DFT results

compound, symmetry, method, interband contribution to ε_2 at 0.5 eV, interband contribution to ε_2 at 0.75 eV, interband contribution to ε_2 at 1 eV, interband contribution to ε_2 at 1.25 eV, interband contribution to ε_2 at 1.5 eV, interband contribution to ε_2 at 2 eV
CaAg₃Al, #194, r²SCAN, 62, 49, 58, 35, 26, 12
Nb₄GaB₂P, #187, r²SCAN, 51, 41, 30, 28, 24, 20